Formula, Symmetry, System, Method, Remark, Result
BaMgPF, P4/nmm, "(101) slab, 7.8 Å thick", HISS+SOC, -, calculated smallest direct gap 2.484 eV
Ce2Si7, Cmmm, "(110) slab, 11.4 Å thick", HSE06, doubtful: it includes the strain energy of another functional's geometry, surface energy 1.08 J/m²
alpha-Sn, Fd-3m, "substitutional Na dopant, 1 in every 32 substituted", r2SCAN+SOC, -, density of states within about 0.4 eV of the Fermi level 0.222 states/eV per atom
YTaAl, P4/nmm, "(100) slab, 4.1 Å thick", optB86b-vdW, -, work function 3.60 eV
Mg2ZnCdS4, Cm, -, PET-OMat-S (machine-learned potential), -, formation energy -1.06 eV per atom
tetragonal YSi2, -, -, WC, -, density of states within about 0.4 eV of the Fermi level 0.457 states/eV per atom
La2NiGeO6, C2/m, "Al-on-Ge substitution, 1 in every 4 substituted", HSE06, not the ground state, calculated widest gap near the Fermi level 3.424 eV; calculated gap between filled and empty levels 0.000 eV; net spin moment of the cell 7 μB; largest spin moment on one atom 1.681 μB
RbPb2Br5, Fmmm, "Ga substituting for Pb, 1 in 8", B3PW91, -, calculated gap between filled and empty levels 1.929 eV; net spin moment of the cell 1 μB; largest spin moment on one atom 0.371 μB